DFT results

According to HSE06+SOC, holes in the valence band of Cs<sub>2</sub>SiSe<sub>4</sub> [C2/m] has a Seebeck coefficient at 300 K (doping 1e+18 per cm³) of 604 μV/K, a Seebeck coefficient at 300 K (doping 1e+19 per cm³) of 406 μV/K, a Seebeck coefficient at 300 K (doping 1e+20 per cm³) of 213 μV/K and a Seebeck coefficient at 300 K (doping 1e+21 per cm³) of 35 μV/K.